A Cl–As defect pair (Cl(C)–As(Si)) in 4H-SiC (#186) (hh configuration (C at an h site, Si at an h site), magnetic moment 0 μB in charge state 0 and 1 μB in charge state -1) was studied in HISS (remark: depends on the cell's size; such values missed their lab check), where its emission width at 0 K (hole capture at charge -1) equals 0.47 eV. A H–O defect pair (H(i)–O(N)) in β-Si3N4 (N site, CN = 3 (Si), d_avg = 1.73 Å, M = 1 μB (q = -1), 0 μB (q = -2), metastable at q = -2) was studied in HISS (remark: one charge is never the lowest (negative U); a lower electronic state was found; the pair isn't bound at some charges; such values missed their lab check), where its emission width at 0 K (hole capture at charge -2) equals 0.85 eV. Within DFT (r2SCAN), a Cl–As defect pair (Cl(i)–As(Si)) in Si (total magnetization (μB): 0 for q = +2, 1 for q = +1) (remark: one charge is never the lowest (negative U); the pair isn't bound at some charges; such values missed their lab check) is found to have an emission width at 0 K (electron capture at charge +2) of 0.08 eV. Within HISS, Be on Al's site in wurtzite AlN (P63mc) (net spin 1 μB at charge 0 and 0 μB at charge -1) (remark: such values missed their lab check) is found to have an emission width at 0 K (electron capture at charge 0) of 0.57 eV. Within hybrid DFT (HSE06), a substitutional N impurity at the O site (N(O)) in ferroelectric orthorhombic HfO2 (O site, CN = 3 (Hf), d_avg = 2.10 Å, M = 1 μB (q = 0), 0 μB (q = -1), metastable at q = -1) (remark: such values missed their lab check) is found to have an emission width at 0 K (electron capture at charge 0) of 0.53 eV and an emission width at 0 K (hole capture at charge -1) of 0.53 eV. Within HISS, a substitutional N impurity at the O site (N(O)) in HfZrO4 (#7) (O site, CN = 2 Hf + 1 Zr, ⟨d⟩ = 2.11 Å, M = 1 μB (q = 0) and 0 μB (q = -1), metastable geometry for q = -1) (remark: one charge is never the lowest (negative U); the host also self-traps holes; such values missed their lab check) is found to have an emission width at 0 K (hole capture at charge -1) of 0.57 eV.